Calculated properties

Calculations on Cu3Al4 in C2/m, monoclinic with PBEsol yield a density of states within about 0.2 eV of the Fermi level of 0.295 states/eV per atom. With AM05, we obtain for In in Fm-3m a density of states within about 0.2 eV of the Fermi level of 0.485 states/eV per atom and a mean Fermi velocity of 13.68 10⁵ m/s. With PBEsol, we obtain for PbGe3 in P63mc (on the lattice of SnGe3) a density of states within about 0.2 eV of the Fermi level of 0.153 states/eV per atom. Calculations on Nb3RuCN2 in I4mm, tetragonal (at 6 GPa) with SCAN yield a density of states within about 0.2 eV of the Fermi level of 0.516 states/eV per atom.